[vdW-DF-cx] Sr4Li3AgTe4F4 (I-42m) (remark: doubtful: it includes the strain energy of another functional's geometry): mixing enthalpy with respect to P4/nmm SrLiTeF and P4/nmm SrAgTeF = -3.472 meV atom⁻¹